Simulation summary

| Crystal | System | Method | Remark | Energy change from the stoichiometric interface (relative to O2 and F2 at 0 K, uncorrected) [eV per O replaced] |
|---|---|---|---|---|
| short-circuited RuAl(110)/Hf$_{0.5}$Zr$_{0.5}$O$_{2}$(001)/RuAl(110) capacitor with a ferroelectric Pca2_1 film | 8 cation planes thick, ordered alloy, CsCl-type RuAl strained to fit the film, abrupt single-domain model, polarization counted from cubic fluorite, with 1/2 O removed and 1/2 F added for each outermost cation at its top interface, polarized away from the top interface | RPBE on r2SCAN+rVV10 geometries | not checked against measurements; includes any change in the interface's reconstruction | 0.10 |
| (001)-oriented polar orthorhombic Hf$_{0.5}$Zr$_{0.5}$O$_{2}$ (space group Pca2_1) between short-circuited oxygen-terminated RuO$_{2}$(100) electrodes | 8 cation planes thick, ordered alloy, rutile RuO2 strained to fit the film, abrupt single-domain model, polarization counted from cubic fluorite, with 1/2 O removed and 1/2 F added for each outermost cation at its top interface, polarized toward the top interface | r2SCAN+rVV10 | not checked against measurements; an electrode reconstructed; an energy is sensitive to spin; the reference film became distorted at an interface; includes any change in the interface's reconstruction | -1.37 |